Computed values

Compound  Space group  Case  Method  Remark  Result
Ca–V pair (neutral atoms, isolated)  -  state: lowest found, ratio: interaction energy / unscreened nuclear repulsion energy  scalar-relativistic r²SCAN  not checked against measurements  ratio of the interatomic potential to the unscreened nuclear Coulomb repulsion at 0.5 Å 0.0693; ratio of the interatomic potential to the unscreened nuclear Coulomb repulsion at 0.6 Å 0.0486; ratio of the interatomic potential to the unscreened nuclear Coulomb repulsion at 0.7 Å 0.0324
alpha-alumina  R-3c  H at an interstitial site adjacent to a substitutional Mg impurity at the Al site (H_{i}–Mg_{Al}), charge +1, spin 1/2, about C1 symmetry, nucleus: O with 3 Al at 1.80 to 1.84 Å, 2.67 Å from the atom with the most spin  HSE06  this charge is never the stable one  net p-electron spin within the atom's projector augmented-wave sphere 0.025 electrons
lanthanum-doped wurtzite Al0.83Sc0.17N (12.5% of cation sites)  -  fully relaxed, single Al34Sc8La6N48 SQS  r²SCAN+rVV10  -  Q_Bader(Al), mean 2.48 e; Q_Bader(La), mean 1.80 e; Q_Bader(Sc), mean 1.88 e; Q_Bader(N), mean -2.30 e
Ne–Mg pair (neutral atoms, isolated)  -  lowest-energy spin-unrestricted solution found  scalar-relativistic r²SCAN  -  number of unpaired electrons (nα − nβ) at r = 0.9 Å 0.00; number of unpaired electrons (nα − nβ) at r = 1 Å 0.00; number of unpaired electrons (nα − nβ) at r = 1.1 Å 0.00; number of unpaired electrons (nα − nβ) at r = 1.2 Å 0.00; number of unpaired electrons (nα − nβ) at r = 1.3 Å 0.00; number of unpaired electrons (nα − nβ) at r = 1.4 Å 0.00
breaking of the silicon-silicon bond in Si(SiH3)2(OH)-SiH3 (a molecular model of silicon) by the OH⁻ ion in water  -  1 further explicit water, etchant at 1 mol/L, associative path  LC-ωPBE-D3(BJ)/SMD//B3LYP-D4  this method missed its lab check; with so few waters the separated reactants lie too high, so the etchant seems too reactive  G_rel of the reactant complex (RC) at 25 °C, with the infinitely separated reactants set to zero -33.3 kJ mol⁻¹; ΔG at 25 °C from the separated reactants to the first transition state (Si–O bond formation with hydrogen transfer) 26.3 kJ mol⁻¹; G(first intermediate, adduct) − G(separated reactants) at 25 °C -6.6 kJ mol⁻¹; G_rel of the second TS (Si–Si bond rupture, 25 °C, zero at the isolated reactants) 14.6 kJ mol⁻¹; G(INT2) − G(separated reactants) at 25 °C (bond broken, new group on the center) -5.1 kJ mol⁻¹; ΔG(separated reactants → H-transfer TS3) at 25 °C 1.1 kJ mol⁻¹
gas-phase ion-pair formation e⁻ + SiMe3(acac) → SiMe2(acac)⁺ + CH3⁻ + e⁻  -  acac: acetylacetonato  r²SCAN-D4//ωB97X-D3(BJ)  not checked against measurements  reaction threshold energy from thermochemistry at 0 K 7.16 eV
amorphous oxide with a metal composition of In:Ga:Zn = 5:1:6  -  O atom (neighbours Ga at 1.82 Å (which has 4 O), Zn at 1.87 Å (4 O), Zn at 1.95 Å (5 O); 2.42 Å from the defect) at interstitial H (charge 0; as H on metal; nearest metals Zn at 1.6 Å, Zn at 1.8 Å, Zn at 2.4 Å, Zn at 3.2 Å and Zn at 3.3 Å)  r2SCAN  a learned potential made the glass; the structure isn't a minimum in HSE06; this form is never the stable one in HSE06  s contribution to the local spin moment in the PAW sphere 0.004 electrons; α minus β p-electron population in the atom's PAW sphere 0.113 electrons
the gas-phase reaction HfCp2Cl2 + H2O → HfCpCl2(OH) + CpH  -  -  transition-state theory on ωB97M-V//PBE0-D3(BJ)  not checked against measurements; the barrier from the reactants' complex may be much higher  log10 of the pseudo-first-order rate constant in s⁻¹ at 100 Pa of co-reactant and 200 °C -7.0; log10 of the pseudo-first-order rate constant in s⁻¹ at 100 Pa of co-reactant and 300 °C -5.3; log10 of the pseudo-first-order rate constant in s⁻¹ at 100 Pa of co-reactant and 400 °C -4.1
MoO2Cl2 on the bare (010) surface of orthorhombic NiSi (Pnma, b the shortest lattice parameter)  -  adsorbed without dissociation, 0.89/nm²  r²SCAN+rVV10  the thin slab distorts; the surface is metastable, as it has a lower form  adsorbate charge state from Bader charge analysis (net charge, electron gain negative) -2.33 e; ΔWF on adsorption 0.19 eV
Pt(111) (clean surface)  -  reaction [C6H15O3Si]* + Ru(tmm)(CO)3 → [C6H15O3Si]Ru(tmm)(CO)2* + CO (Ru(tmm)(CO)3 = tricarbonyl(trimethylenemethane)ruthenium) at a full inhibitor layer of trimethoxy(propyl)silane (bound by Si(nPr)(OMe)3 → SiC6H15O3* + ½ H2; 1.8 per nm²), slab cell with a surface area of 1.67 nm²  optB88-vdW//r²SCAN+rVV10  not checked against measurements  E(adsorbed products) − E(separated reactants) 0.66 eV; ΔE_rxn (separated reactants → separated products) 0.94 eV
the reaction MoO(OH)* + H* → MoO* + H2O* on Si-terminated hexagonal MoSi2(10-11)  -  -  r²SCAN+rVV10//rev-vdW-DF2  this method puts whole depositions too far uphill  reaction energy relative to isolated adsorbed species, without coadsorbate interactions 1.61 eV
3C-SiC (space group F-43m) doped with 1.8×10²¹ cm⁻³ P occupying 3.7% of the C sites  -  periodically repeated neutral dopants, lattice constants fixed at the undoped r2SCAN values  r2SCAN  the same calculation in HSE06 missed its lab check  spin–orbit coupling (SOC) correction to the optical mass for rigid-band filling of the pure host to the same electron density 0.0 %
amorphous oxide of Ga and Zn in the atomic ratio 1:5  -  Zn atom (neighbours O at 1.87, 1.94 and 2.02 Å; nearest metal Zn at 2.65 Å; 2.05 Å from the defect) at an O vacancy (charge +1; the missing O was bonded to 1 Ga and 3 Zn; nearest metals Zn at 1.4 Å, Zn at 2.1 Å, Zn at 2.2 Å, Ga at 2.3 Å and Zn at 3.4 Å)  r2SCAN  a learned potential made the glass; this form is never the stable one in HSE06  s contribution to the local spin moment in the PAW sphere 0.039 electrons; α minus β p-electron population in the atom's PAW sphere 0.053 electrons; l = 2 spin population in the atom's PAW augmentation sphere 0.012 electrons
bare W(110)  -  reaction MoCl5 → MoCl4* + Cl* at a full inhibitor layer of (dimethylamino)trimethylsilane (bound by SiMe3(NMe2) → SiC5H14N* + ½ H2; 2.0 per nm²), 1.48 nm² cell  r²SCAN+rVV10  not checked against measurements; from a constrained structure, not a true saddle; the inhibitors move aside, over an unknown barrier  ΔETS (vs. separated reactants) -5.63 eV; activation energy Ea referenced to the adsorbed state 0.21 eV; inhibitor-induced shift in transition-state energy (inhibited minus uninhibited surface, each at its best site) 1.13 eV
bare Cu(111) slab  -  F atom (bonded to C; one of 3 alike) of intact adsorbed CF3, adsorbate coverage of 1.14 per nm²  r²SCAN on r²SCAN+rVV10 geometries  -  Q_Bader of F (ground state) -0.69 e; F Bader charge (core-hole state, incl. hole charge) 0.02 e; Bader electrons gained by the adsorbate upon core-hole creation (overestimates the charge transfer) 0.41
a free-standing (111) film of 5 cation layers cut from polar orthorhombic (Pca21) HfO2  -  polar axis c, with 5 H2O taken up on each face per 45 Å² cell  r²SCAN+rVV10  not checked against measurements  average M–O_3c bond length on the positive polar face 2.10 angstrom; mean QTAIM charge of O with 3 nearest-neighbour cations at the polarisation's positive face -1.32 e; average M–O_4c bond length on the positive polar face 2.19 angstrom; mean QTAIM charge of O with 4 nearest-neighbour cations at the polarisation's positive face -1.34 e; d_avg(OH–cation) for 1-coordinate OH at the positive polar surface 2.12 angstrom; mean atoms-in-molecules (AIM) charge of OH linked to 1 cation on the positively poled face -0.70 e
gas-phase electron-impact dissociative ionization AsH2I + e⁻ → I⁺ + AsH2 + 2e⁻  -  -  B2GP-PLYP-D3(BJ)//ωB97X-D3(BJ)  not checked against measurements  reaction threshold energy from thermochemistry at 0 K 12.29 eV
Nb_Hf in the TiN(001)/m-HfO2(010)/TiN(001) stack with 3.7 excess O per nm²  -  interface 1, 2.9 Å from the electrode's outer plane, site bound to 6 O, 9.4×10¹³ /cm²  LAK  one site in one model; not checked against measurements  formation energy at the electrode's Fermi level (against bcc Nb and hcp Hf) 2.61 eV
Na–Ge pair (neutral atoms, isolated)  -  lowest electronic state found, classical scattering, repulsive part of the potential, vs. center-of-mass energy  scalar-relativistic ωB97M-V  not checked against measurements  momentum-transport cross section for collisions at 100 eV 2.87 Å²; momentum-transport cross section for collisions at 300 eV 1.70 Å²; momentum-transport cross section for collisions at 1000 eV 0.817 Å²; momentum-transport cross section for collisions at 3000 eV 0.372 Å²
HCO adsorbed on δ-Ni2Si(100) (b < a < c setting) with Ni termination  -  -  RPBE//rev-vdW-DF2  the same calculation in rev-vdW-DF2 missed its lab check  ΔE_form with CH4, H2O and H2 gases as the energy reference 2.00 eV
Si0.5Ge0.5(100)-(2×1):H (one H per dimer atom)  -  etch step (*Si)GeH3 + *Si-H → *Si + *Si + GeH4(g) (GeH4 leaving, with a neighbour's H; once the site has reacted with 2 H2), Ge site, reactant r(Ge-H) = 1.53, 1.53, 1.54 Å and r(Ge-Si) = 2.39 Å, rupture of the 2.39 Å bond, A_cell = 1.22 nm²  r²SCAN+rVV10  its k-points omit Γ, so the gap may be too wide; one random arrangement of the alloy  pre-reaction highest occupied energy level of the slab with respect to vacuum -5.09 eV; slab conduction band minimum (CBM) including surface states, relative to vacuum, before reaction -3.30 eV
Ti  P63/mmc  W on Ti's site at the I2 stacking fault on (0001)  r2SCAN  this method missed its lab check  Δγ per 1% of sites (dilute random solution estimate) -20.6 mJ/m²
amorphous oxide of In and Ga in the atomic ratio 1:1  -  Ga atom (bonded to 5 O and 1 H; to 5 O without the defect; 1.97 Å from the defect) at interstitial H (charge -1; as H on metal; nearest metals Ga at 1.6 Å, Ga at 2.0 Å, Ga at 2.8 Å, In at 3.2 Å and In at 3.2 Å)  HSE06 on r²SCAN geometries  such values missed their lab check; a learned potential made the glass; usually not the lowest form at this charge  ⁷¹Ga NMR quadrupolar coupling parameter C_Q 15.8 MHz
atomic F on the Rh(111) surface  -  1.8 F atoms/nm², most stable site  rev-vdW-DF2  -  Δz of F from the topmost clean-surface atoms (positive outward) 1.59 angstrom; r(F–nearest Rh) 2.25 angstrom; Bader charge on F -0.61 e
AlAs (aluminum arsenide)  -  As vacancy defect adjacent to an Al vacancy defect (Vac_{As}–Vac_{Al}), most stable geometry for each charge state  r2SCAN  not checked against measurements  donor level (+/0) above Ev 0.40 eV; rate of change with pressure of ET − EV for the (+1/0) level -16 meV/GPa; pressure derivative of the (+1/0) level depth below the conduction-band minimum -3 meV/GPa
gas-phase DI process e⁻ + C4H2 → 2e⁻ + CHCC⁺ + CH  -  parent molecule: butadiyne  r²SCAN-D4//ωB97X-D3(BJ)  -  reaction threshold energy from thermochemistry at 0 K 18.19 eV
lanthanum-doped wurtzite Al0.67Sc0.33N (16.7% of cation sites)  -  single-domain (0001) epitaxial film, +3% biaxial strain, alloy modeled by one Al24Sc16La8N48 SQS  PBEsol  the same calculation in r2SCAN+rVV10 missed its lab check  effective piezoelectric coefficient d33,f of a clamped film along the film normal 19.58 pm/V
polar Pca2₁ Hf0.5Zr0.5O2 with cation-site fractions of 6.25% Sc and 6.25% Ta  -  fully relaxed, one Hf14Zr14Sc2Ta2O64 SQS, uniform switching through the tetragonal P4_2/nmc structure  r²SCAN+rVV10  not checked against measurements  activation barrier for ferroelectric switching 63.5 meV per formula unit; energy of the switched state referenced to the as-built state, dopants staying on the same sites -1.2 meV per formula unit; ½ΔP on switching, c-axis component 54.0 μC/cm2
a bilayer of α-In2Se3-type Ga2S3 (fourfold side down) in AbBcA CbBaC stacking  -  sites lettered from the bottom, anions in capitals  rev-vdW-DF2  not checked against measurements; sensitive to the choice of valence shells  energy relative to AbBcA BaAcB stacking 1.86 meV per unit cell; vdW gap d_vdW (atomic plane to atomic plane) 3.102 angstrom
RhHfGe  Pnma  r2SCAN-relaxed structure, b < a < c  PBEsol + Boltzmann transport with a constant mean free path  the same calculation in r2SCAN missed its lab check  ordinary Hall effect (OHE) coefficient in a weak a-axis magnetic field at 295 K (negative for electrons) -0.930 ×10⁻¹⁰ m³/C; ordinary RH (B ∥ b, B → 0, 295 K) 1.96 ×10⁻¹⁰ m³/C; weak-field ordinary Hall constant at 295 K for a c-axis field (positive if hole-like) 1.55 ×10⁻¹⁰ m³/C; 295 K ordinary Hall coeff. (low field, avg. over directions, − for electrons, + for holes) 0.861 ×10⁻¹⁰ m³/C
gas-phase dissociative electron attachment e⁻ + AlCl(NHMe) → AlCl⁻ + NHMe  -  -  CCSD(T)//ωB97X-D3(BJ)  not checked against measurements  reaction threshold energy from thermochemistry at 0 K 2.04 eV
an extra Tl atom in amorphous SiO2  -  charge +1, mean over cells  r2SCAN  this method missed its lab check; a learned potential made the glass  energy barrier to migrate 10 Å from the most stable site 0.95 eV